a-InGaZnO₄ at a low density of 4.75 g/cm³, Ga atom (bonded to 4 O at 1.83 to 1.87 Å), defect-free quenched configuration #8; r2SCAN with semicore states (remark: such values missed their lab check; a learned potential made the glass); ⁷¹Ga NMR quadrupolar coupling parameter C_Q 25.7 MHz
a-SiO₂ slab with 4.1 surface OH per nm², reaction CF3COOH → O2CCF3* + H* (opening one of the surface's Si-O bonds), 1.45 nm² surface unit cell; ωB97M-V//r2SCAN+rVV10 (remark: not checked against measurements; one patch of a glass that a learned potential made; the slab has a lower form); reaction energy to the adsorbed products relative to the separated reactants (annealed surface) -0.61 eV